scandium iridium telluride (Sc₆IrTe₂) (P-62m) / r2SCAN meta-GGA / E_form -0.91 eV/atom
BaNi intermetallic (R-3m) / r2SCAN+rVV10 / E_form 0.04 eV/atom
ZrTe0.481S1.519 (P-3m1), random alloy / r2SCAN+rVV10 / E_form -1.60 eV/atom
cobalt indium tin oxide (CoIn₂SnO₆) (R3) / r2SCAN meta-GGA / E_form -1.67 eV/atom
SrMo0.5Fe0.5O3 (Pm-3m), random alloy / r2SCAN+U / E_form -2.55 eV/atom
Co₂₁Ga₁.₅Cr₀.₅B₆ (Fm-3m), chemically disordered alloy / r2SCAN meta-GGA / E_form -0.10 eV/atom
Nb₃Te₀.₂₅Ga₀.₇₅ (Pm-3n), chemically disordered alloy / r2SCAN meta-GGA / E_form -0.24 eV/atom
Zn2TeSe (P3m1) / r2SCAN+rVV10 / E_form -0.65 eV/atom